1T-zirconium(IV) sulfide; r²SCAN+D3(BJ); mean lattice thermal conductivity at 300 K 13.41 W/(m K); lattice thermal conductivity across the c axis at 300 K 18.20 W/(m K); lattice thermal conductivity along the c axis at 300 K 3.826 W/(m K); mean lattice thermal conductivity at 300 K with a single isotope of each element 13.63 W/(m K) [expt.: thermal conductivity 2.22 W/(m K)]
Mg4Zn3O7 (I4/mmm), -1.5% biaxial strain in the (001) plane; PET-OMat-S (machine-learned potential); mean lattice thermal conductivity at 300 K 8.762 W/(m K); lattice thermal conductivity across the c axis at 300 K 10.57 W/(m K); mean lattice thermal conductivity at 300 K with a single isotope of each element 8.976 W/(m K)